Simulation summary

1. monoclinic NdIO₅ [C2/c, #15]: hybrid DFT (HSE06) (remark: 4f levels left out) calculated electronic band gap 3.1 eV
2. lithium tungstate(IV): DFT (r2SCAN) calculated density 6.04 g/cm3, energy above the convex hull of competing phases -26 meV atom⁻¹, atomization energy per atom 5.61 eV/atom
3. PbCuO2Cl [Cmcm]: hybrid DFT (HSE06) calculated E_g^dir 1.94 eV
4. monoclinic BiInO₄ [P2/c, #13]: hybrid DFT (HSE06) magnetic moment per atom 0.0 Bohr magnetons per atom
5. (2 1 1) L12 AgAu₃ surface: DFT (r2SCAN) surface formation energy 1.0 J m-2
6. Nb5Ge3B [P63/mcm], (10-10) surface: the study of adsorption in HSE06+D4 (starting from r2SCAN's structures) HSE06-D4 E_ad of H -1.14 eV, HSE06-D4 E_ad of N -1.49 eV, difference in adsorption energies ΔE_ads(H) − ΔE_ads(N) from D4-corrected HSE06 0.35 eV
7. (101̄0) hexagonal TbRhSn surface [P6̄2m, #189]: DFT (r2SCAN) surface formation energy 1.4 J m-2
8. hexagonal CeAgCd [P6₃/mmc, #194]: DFT (r2SCAN) modulus of elasticity in shear 28 GPa, Young's modulus E 71 GPa